1. O2 on Re(0001) with 1/4 ML O*: HSE06 (our DFT code) E_act (O2 diss.) 0.04 eV, dissociative ΔE_ads of O2 -7.27 eV
2. In substituting for Si in atomic layer 2 of the interface between amorphous Ti0.50Si0.50 and Si (site 4, coordinated by 1 Ti and 4 Si, sample 15): DFT (r2SCAN) extra volume due to the impurity atom 9.73 Å³, energy remaining after the dopant is removed 0.0065 eV, magnitude of the residual volume change after removing the dopant 0.57 Å³
3. Sn dopant occupying Si site 1 in layer 3 of an amorphous Ti0.50(Si,Ge)0.50 contact to Si0.5Ge0.5 (1 Ge and 3 Si nearest neighbors, sample 13): HSE06 (VASP, unrelaxed, k points: 2, spin orbit: False) impurity segregation energy from the bulk 0.14 eV, electron barrier height shift -0.001 eV
4. oxygen adsorbed on a single atomic layer of nickel on cobalt (0001) subjected to +1% strain: the mean of r2SCAN and BEEF-vdW O adsorption energy at 1/4 ML coverage -2.18 eV, work-function change Δφ at 1/4 monolayer 1 eV, energy to exchange the top two layers with adsorbed oxygen -0.11 eV per atom
5. B for Si in plane 4 (site 2, with 4 Si as neighbours) at a contact of amorphous Ti0.50Si0.50 on Si, sample 20: HSE06 + SOC impurity segregation energy from the bulk -0.37 eV, electron barrier height shift 1.011 eV
6. Sb substituting for Si in atomic layer 1 of the interface between amorphous Ni0.50Si0.50 and Si (site 1, coordinated by 1 Ni and 3 Si, sample 4): DFT (r2SCAN) extra volume due to the impurity atom 8.12 Å³, energy remaining after the dopant is removed 0.00070 eV, magnitude of the residual volume change after removing the dopant 0.32 Å³
7. atom of arsenic moving across linkage 21 (Si²⁺-O-Si⁴⁺, bond angle of 148 degrees) in model A of the interface between Si(001) and SiO2: r2SCAN (VASP, relaxed, repeats: 2x1x1, spin orbit: False) migration barrier height ΔE_m 0.96 eV
8. Σ11(113) cobalt boundary with its compressed lattice site occupied by P solute: LDA (VASP, mesh ang: 32) segregation energy normalized by the number of defects 0.0300 eV